First-principles data

Q: What does r²SCAN+rVV10 give for C4H14Cl2N2Pd (P21/c)?
A: The electron occupation of the 2p subshell per nitrogen atom is 3.6, the occupied N 2p band center relative to the valence band maximum is -5.62 eV, the electron occupation of the 1s subshell per hydrogen atom is 0.7, the occupied H 1s band center relative to the valence band maximum is -5.58 eV, the electron occupation of the 4d subshell per palladium atom is 8.8 and the occupied Pd 4d band center relative to the valence band maximum is -1.28 eV.

Q: What does r²SCAN+rVV10 give for C₆H₁₃NO₃ (No. 2)?
A: The electron DOS effective mass is 7.2 m0, the electron effective density of states (Nc) at 300 K is 4.9e+20 cm⁻³, the CB1–CB2 separation is 0.55 eV, the hole mass is 5.3 m0, the valence band DOS mass is 8.4 m0 and the hole effective density of states (Nv) at 300 K is 6.1e+20 cm⁻³.

Q: What does r²SCAN+rVV10 give for ordered Sn₀.₅Ge₀.₅S (No. 31)?
A: The NN Ge–S separation is 2.43 Å and the NN Sn–S separation is 2.61 Å.

Q: What does r2SCAN give for TaNb (Fd-3m)?
A: The average partial charge on tantalum by Bader partitioning is -0.18 e and the average partial charge on niobium by Bader partitioning is 0.18 e.